CHfN2Ti2(010) (space group Imm2), thickness t = 6.5 Å by DFT-r2SCAN → E_vac − EF 2.92 eV
AlAs4B3 (space group P-43m) by DFT-PBEsol → theoretical bandgap 0.78 eV
In4S3Se (space group Pm-3m) by AM05 → DOS near EF (about ±0.4 eV) 0.449 states/eV per atom
NiPS3 (space group C2/m), neutral vacancy on the sulfur sublattice (site 1 of 2), supercell of 30 atoms by DFT (LDA) → theoretical gap between the highest occupied and lowest unoccupied levels 0.000 eV